Simulation summary

| Crystal | Symmetry | Case | Functional | Result |
|---|---|---|---|---|
| tetragonal ordered BaIrSn₀.₅Si₀.₅ | No. 99 | neutral V_Ba (next to 4 Ir and 4 Sn), 24-atom cell | HSE06 | mean density of states in a window of roughly ±0.4 eV centred on E_F 0.449 states/eV per atom |
| tetragonal TiIrCoAl intermetallic | No. 99 | neutral V_Co, 32-atom cell | PBEsol | mean density of states in a window of roughly ±0.4 eV centred on E_F 0.722 states/eV per atom; spin polarisation in the vicinity of the Fermi level 4.89 %; total spin magnetic moment of the cell 1.024 μB; maximum local spin moment 0.477 μB |
| rhombohedral Rh₃Ga₄ intermetallic | No. 166 | Au_Rh (14-fold site), 1 in 12 | OFR2 | mean density of states in a window of roughly ±0.4 eV centred on E_F 0.396 states/eV per atom |
| rhombohedral barium lanthanum yttrium telluride Ba₄La₃YTe₈ | No. 166 | Sr_Ba (site 1 of 2), 1 in 8 | HSE06 | mean density of states in a window of roughly ±0.4 eV centred on E_F 0.412 states/eV per atom |